DFT results

- PbMnF6 (R-3m): r2SCAN+rVV10 CBM effective mass 0.87 m0
- YSbO2S (P3m1): r²SCAN CBM effective mass 0.55 m0
- Al4As2Bi3Ga (No. 119): r²SCAN CBM effective mass 0.03 m0
- Ac3H3Li2NaSb3 (No. 146): r²SCAN CBM effective mass 0.30 m0
- AsFNa2Sr (No. 123): r²SCAN CBM effective mass 0.19 m0
- Cl6IrLiRb2 (No. 87): r²SCAN (remark: doubtful) CBM effective mass 0.84 m0
- CdZn5STe3Se2 (Cm): r²SCAN CBM effective mass 0.13 m0
- As2O8ScY (No. 119): GGA-PBEsol CBM effective mass 0.51 m0
- Cs2Li4PSb (No. 25): HSEsol+SOC CBM effective mass 0.27 m0
- GeI6Sr2 (No. 166): optB88-vdW CBM effective mass 0.41 m0
- CsI3K2 (No. 164): GGA-PBEsol CBM effective mass 0.33 m0
- Cd3Mg2STe4 (No. 160): GGA-PBEsol CBM effective mass 0.11 m0
- CdNb2O6 (C2/m): GGA-PBEsol CBM effective mass 1.41 m0
- AuClSe (No. 2): rVV10 CBM effective mass 0.25 m0
- AlB2GaN4 (No. 38): r²SCAN (remark: doubtful) CBM effective mass 0.49 m0
- MgCd2ZnSe4 (Amm2): r²SCAN CBM effective mass 0.13 m0
- AsLi6Sb (No. 187): GGA-PBEsol CBM effective mass 0.28 m0
- GdOSi (No. 12): HSE (remark: doubtful) CBM effective mass 0.28 m0
- CdCl2F2Rb2 (No. 139): AM05 CBM effective mass 0.49 m0
- GeHg3O4 (No. 1): HSE06+D3(BJ) CBM effective mass 0.52 m0
- CsHgI6In (No. 149): GGA-PBEsol CBM effective mass 0.45 m0
- STe5Zn6 (No. 21): r2SCAN+rVV10 CBM effective mass 0.13 m0
- CdMg2Se5Zn2 (No. 119): r2SCAN+D3(BJ) CBM effective mass 0.16 m0
- BHN2Sr2 (No. 166): r²SCAN (remark: doubtful) CBM effective mass 0.48 m0
- BiMg2Na2P (No. 99): r²SCAN CBM effective mass 0.17 m0
- BaIO6Tl (No. 149): GGA-PBEsol CBM effective mass 0.47 m0
- S2Te3Zn5 (No. 119): r²SCAN CBM effective mass 0.14 m0
- Bi3BrI2Sr6 (No. 12): WC CBM effective mass 0.15 m0
- La2O5SrZn (No. 140): GGA-PBEsol CBM effective mass 0.84 m0
- BiCa2Mg2P2SbSr2 (No. 8): HSE CBM effective mass 0.32 m0
- Al2BP2As (P3m1): rMS-RPBEl CBM effective mass 0.35 m0
- SrPbSO6 (P312): optB86b-vdW CBM effective mass 0.43 m0